Computed values

formula	symmetry	theory	atomic volume [A^3/atom]
Al3S2	R-3m	LDA	16.4